Computed values

## rutile (titanium dioxide), +1.5% biaxial strain in the (110) plane
GGA-PBEsol results
total energy per atom referenced to zero strain: 8.511 meV per atom
average in-plane stress (tensile positive): 8.497 GPa

## gallium aluminum phosphide GaAl₂P₃ (P3m1), -1.5% biaxial strain in the (11-20) plane
GFN1-xTB (tight binding) results
total energy per atom referenced to zero strain: 4.187 meV per atom
average in-plane stress (tensile positive): -2.152 GPa

## TaW5Mo2 (Pm), +2% biaxial strain in the (010) plane
EAM (force field) results
total energy per atom referenced to zero strain: 18.57 meV per atom
average in-plane stress (tensile positive): 8.917 GPa

## MoTe2, sheet, +1.2% biaxial strain in its plane
GGA-PBE results
total energy per atom referenced to zero strain: 2.936 meV per atom
mean in-plane 2D stress (positive = tensile): 1.174 N/m

## HgZnS2 (Cm), +1.5% biaxial strain in the (010) plane, other dimensions held
r²SCAN results
total energy per atom referenced to zero strain: 4.540 meV per atom
average in-plane stress (tensile positive): 2.190 GPa

## hafnium platinum silicide HfPtSi (Pnma), +2% biaxial strain in the (001) plane, other dimensions held
PET-OMAD-S (machine-learned potential) results
total energy per atom referenced to zero strain: 15.93 meV per atom
average in-plane stress (tensile positive): 7.705 GPa

## Al6N3PAs2 (Cm), -4.5% uniaxial strain along [001]
PET-OMAD-S (machine-learned potential) results
total energy per atom referenced to zero strain: 12.54 meV per atom
axial stress under uniaxial loading (tensile positive): -5.723 GPa

## Fe-Co-Ni compound FeCo₂Ni (P4/mmm), +1.2% biaxial strain in the (001) plane
EAM (force field) results
total energy per atom referenced to zero strain: 0.802 meV per atom
average in-plane stress (tensile positive): 0.882 GPa

## mercury zinc telluride Hg₂ZnTe₃ (Imm2), -2.25% uniaxial strain along [100]
GGA-PBE results
total energy per atom referenced to zero strain: 2.349 meV per atom
axial stress under uniaxial loading (tensile positive): -0.962 GPa

## Mn-Fe-Co-Ni compound MnFeCo₃Ni₃ (P4mm), +3% uniaxial strain along [001]
MEAM (force field) results
total energy per atom referenced to zero strain: 5.140 meV per atom
axial stress under uniaxial loading (tensile positive): 4.952 GPa

## yttrium gallium aluminum nitride YGaAlN₃ (Cm), -1.5% uniaxial strain along [001]
GGA-PBE results
total energy per atom referenced to zero strain: 1.746 meV per atom
axial stress under uniaxial loading (tensile positive): -2.699 GPa

## Sc2InAl2N5 (R-3m), +2% uniaxial strain along [0001]
GGA-PBEsol results
total energy per atom referenced to zero strain: 5.468 meV per atom
axial stress under uniaxial loading (tensile positive): 8.608 GPa